compound & symmetry & system & method & remark & CBM depth below vacuum [eV] & observed \\
\hline
beta-copper(I) tetraiodomercurate(II) & - & (101) face, film thickness 5.6 Å & DFT-PBE & - & 4.08 & - \\
wurtzite aluminum arsenide(101̄0) surface & - & film thickness 10.4 Å & DFT-PBEsol & - & 3.90 & AlAs (F-43m): electron affinity 3.5 eV (approximate value) \\
HZO(010) surface & Pmmn & film thickness 5.4 Å & HSE06@PBE & - & 1.66 & - \\
1T-SSeSn & - & ultrathin sheet, 5 ML & PBE+D3(BJ) & doubtful & 6.07 & - \\
InGa2N3 & Cm & (010) surface, 5.0 Å film & HSE06@PBE & - & 4.35 & - \\
As₃Ga₃InSb(010) surface & Cm & film thickness 4.2 Å & DFT-PBEsol & - & 3.71 & - \\
Cd₅S₃Se₂(100) surface & I4̄m2 & film thickness 6.3 Å & DFT-PBEsol & - & 4.15 & - \\
tin hafnium oxide (SnHfO₃) & R3̄ & ultrathin sheet, 1-layer slab & DFT (LDA) & - & 2.32 & - \\
cadmium zinc oxide (CdZn₃O₄) & P3m1 & (112̄0) face, film thickness 6.6 Å & DFT-PBEsol & - & 4.89 & - \\
STeW & R3m & ultrathin sheet, 2 ML & PBE+D3(BJ) & doubtful & 3.02 & - \\
wurtzite magnesium telluride(101̄0) surface & - & film thickness 12.0 Å & DFT (LDA) & - & 3.77 & - \\
GeSi2N4 & P21/m & (010) surface, 5.9 Å film & DFT (LDA) & - & 4.75 & - \\